We ran MS-B86bl on neutral V$_{\mathrm{Pt}}$ in Al2 La1 Pt1 Rh1 (No. 129) (30-atom cell) and found that its DOS within ~0.4 eV of E$_F$ is 0.577 states/eV per atom.
We ran hybrid DFT (HSE06) on Au1 Ir2 Zn4 (No. 65) and found that its DOS within ~0.4 eV of E$_F$ is 0.220 states/eV per atom.
When neutral N$_{\mathrm{i}}$ in Cu1 Sc4 Zr1 (No. 123) (24-atom cell) is calculated with r²SCAN+rVV10, the DOS within ~0.4 eV of E$_F$ is 1.099 states/eV per atom.
When B substituting for C in Sc4GeC2Bi (P-6m2) (1 in 8) is calculated with DFT (LDA) (remark: doubtful: the cells may differ in a second way, such as a distortion that only some of them made, so their differences needn't come from the stated change), the DOS within ~0.4 eV of E$_F$ is 0.375 states/eV per atom.
We ran hybrid DFT (HSE06) on Cl$_{\mathrm{P}}$ (site 2 of 2) in P3 Se2 Te1 Y6 (No. 2) (1 in 9) and found that its DOS within ~0.4 eV of E$_F$ is 0.290 states/eV per atom.
When Al3 Co1 Mg2 (No. 194) is calculated with DFT (PBEsol), the DOS within ~0.4 eV of E$_F$ is 0.509 states/eV per atom.
We ran DFT (PBEsol) on In1 Ni6 Sn1 (No. 187) and found that its DOS within ~0.4 eV of E$_F$ is 1.094 states/eV per atom.
When Ti2Sn3SSe9 (P1) is calculated with HSE12, the DOS within ~0.4 eV of E$_F$ is 0.138 states/eV per atom.
We ran DFT (PBEsol) on neutral vanadium on the niobium site (site 3 of 3) in C2 N3 Nb3 V2 (No. 156) (40-atom cell) and found that its DOS within ~0.4 eV of E$_F$ is 0.537 states/eV per atom.
We ran MS0 on Au$_{\mathrm{Rh}}$ (5-fold site) in La2 Rh3 Si4 Zn1 (No. 115) (1 in 12) and found that its DOS within ~0.4 eV of E$_F$ is 0.537 states/eV per atom.
We ran optPBE-vdW on neutral V$_{\mathrm{Au}}$ (9-fold site) in Al1 Au2 (No. 36) (36-atom cell) and found that its DOS within ~0.4 eV of E$_F$ is 0.293 states/eV per atom.
We ran DFT (r2SCAN) on neutral Sc$_{\mathrm{i}}$ in Pt2 Sc1 Sn1 (No. 194) (32-atom cell) and found that its DOS within ~0.4 eV of E$_F$ is 0.302 states/eV per atom.
When A15 Nb$_3$Ir is calculated with AM05, the DOS within ~0.4 eV of E$_F$ is 0.767 states/eV per atom.
When Mo1 Nb1 Pt14 (No. 123) is calculated with HSEsol, the DOS within ~0.4 eV of E$_F$ is 0.635 states/eV per atom.
When Ga$_{\mathrm{Cu}}$ in Cu1 La1 O3 (No. 167) (1 in 8) is calculated with DFT (r2SCAN), the DOS within ~0.4 eV of E$_F$ is 0.259 states/eV per atom.
We ran HSE12s on Ni$_{\mathrm{Cu}}$ (site 1 of 2) in Cu4 Pt3 (No. 146) (1 in 16) and found that its DOS within ~0.4 eV of E$_F$ is 0.431 states/eV per atom.
When TiPt4Se5Te5 (P3m1) is calculated with MS0, the DOS within ~0.4 eV of E$_F$ is 0.357 states/eV per atom, the spin polarisation near the Fermi level is 8.63 % and the max. atomic spin moment m$_s$ is 0.131 μ_B.
We ran GFN1-xTB (tight binding) on a neutral Se vacancy (site 1 of 2) in NbWS3Se (P3m1) (48-atom cell) (remark: doubtful: it relaxed to a cell whose proportions differ from the given one's by over 8%) and found that its DOS within ~0.4 eV of E$_F$ is 0.539 states/eV per atom.
We ran DFT (r2SCAN) on neutral V$_{\mathrm{Ba}}$ (site 2 of 2) in Ba3 Bi1 O9 Sn2 (No. 164) (30-atom cell) (remark: doubtful: the average over energy may be far from the value at the Fermi level itself, and can even change the other way) and found that its DOS within ~0.4 eV of E$_F$ is 0.257 states/eV per atom.
We ran DFT (r2SCAN) on Sb$_{\mathrm{Pd}}$ in B2 PdCu (No. 221) (1 in 16) (remark: doubtful) and found that its DOS within ~0.4 eV of E$_F$ is 0.469 states/eV per atom.
When neutral V$_{\mathrm{Pt}}$ (next to 1 P) in P1 Pt6 Y2 (No. 12) (36-atom cell) is calculated with HISS, the DOS within ~0.4 eV of E$_F$ is 0.298 states/eV per atom.
When Ti substituting for Nb in NbCo7 (Fm-3m) (1 in 4) is calculated with DFT (LDA), the DOS within ~0.4 eV of E$_F$ is 1.417 states/eV per atom, the spin polarisation near the Fermi level is -31.02 %, the total spin magnetic moment of the cell is 31.64 μ_B and the max. atomic spin moment m$_s$ is 1.509 μ_B.
When neutral B$_{\mathrm{i}}$ in Ag6 Sn1 Zn6 (No. 12) (26-atom cell) is calculated with DFT (LDA), the DOS within ~0.4 eV of E$_F$ is 0.253 states/eV per atom.
We ran DFT (PBEsol) on Be$_{\mathrm{Mn}}$ in full-Heusler MnFe$_2$Si (1 in 8) and found that its DOS within ~0.4 eV of E$_F$ is 0.711 states/eV per atom, its spin polarisation near the Fermi level is 76.70 %, its total spin magnetic moment of the cell is 19 μ_B and its max. atomic spin moment m$_s$ is 2.441 μ_B.
When Ga1 Ru1 Y1 (No. 187) is calculated with rev-vdW-DF2, the DOS within ~0.4 eV of E$_F$ is 0.685 states/eV per atom.
We ran DFT (PBEsol) on a neutral B interstitial in SrNi3Si2 (P63/mmc) (36-atom cell) and found that its DOS within ~0.4 eV of E$_F$ is 0.505 states/eV per atom.
We ran DFT (PBEsol) on Li$_{\mathrm{Pd}}$ in Pd1 Ta1 (No. 129) (1 in 16) and found that its DOS within ~0.4 eV of E$_F$ is 0.651 states/eV per atom.
We ran DFT (PBEsol) on Pb$_{\mathrm{Ge}}$ (site 1 of 3) in Cu3 Ga1 Ge4 La2 (No. 115) (1 in 16) and found that its DOS within ~0.4 eV of E$_F$ is 0.271 states/eV per atom.
When AuCu2 (P63/mmc) is calculated with DFT (PBEsol), the DOS within ~0.4 eV of E$_F$ is 0.322 states/eV per atom.
When W$_{\mathrm{Hf}}$ (6-fold site) in Hf10 Sb4 Sn1 V1 (No. 5) (1 in 20) is calculated with hybrid DFT (HSE06), the DOS within ~0.4 eV of E$_F$ is 0.547 states/eV per atom.
When neutral V$_{\mathrm{Pd}}$ (site 3 of 3) in In1 Pd5 Sc6 (No. 12) (24-atom cell) is calculated with rev-vdW-DF2, the DOS within ~0.4 eV of E$_F$ is 0.782 states/eV per atom.
We ran r²SCAN+SOC on Au1 Zn1 Zr2 (No. 123) and found that its DOS within ~0.4 eV of E$_F$ is 0.903 states/eV per atom.